HCdOCl (space group P6_3mc) / HSE06@PBE / calculated band gap Eg 3.92 eV